Simulation summary

the study of a defect (r2SCAN, against HSE06's band edges, with one trapped carrier's self-interaction removed) run on ordered Cd0.25Zn0.75Se (space group P-43m, no. 215), As on the Se site (As(Se)) finished: defect formation energy at mid-gap under the most favorable growth conditions = 0.72 eV
the study of a defect (r2SCAN, against HSE06's band edges, with one trapped carrier's self-interaction removed) run on Zr2ON2 (space group C2/m, no. 12), Sc on the Zr site (Sc(Zr)) finished: defect formation energy at mid-gap under the most favorable growth conditions = 1.20 eV, defect PL peak position = 2.09 eV, classical carrier capture barrier ΔEb = 2.01 eV
the study of a defect (r2SCAN, against HSE06's band edges, with one trapped carrier's self-interaction removed) run on wurtzite aluminum nitride (space group P63mc, no. 186), Zn on the Al site (Zn(Al)) finished: defect formation energy at mid-gap under the most favorable growth conditions = 1.15 eV, defect PL peak position = 3.76 eV, classical carrier capture barrier ΔEb = 6.66 eV
the study of a defect (r2SCAN, against HSE06's band edges, with one trapped carrier's self-interaction removed) run on monoclinic gallium oxide, Mg on the Ga site (Mg(Ga)) finished: defect formation energy at mid-gap under the most favorable growth conditions = 1.02 eV
the study of a defect (r2SCAN, against HSE06's band edges) run on zinc-blende indium phosphide (space group F-43m, no. 216), Cu interstitial defect (Cu(i)) finished: defect formation energy at mid-gap under the most favorable growth conditions = 0.95 eV